* TaWInC (P-6m2): DFT (PBEsol) elastic constant C33 307.2 GPa, elastic constant C44 108.5 GPa, Poisson's ratio (Hill average) 0.285, longitudinal speed of sound in a polycrystal 4.849 km/s, transverse speed of sound in a polycrystal 2.657 km/s, elastic Debye temperature 358.6 K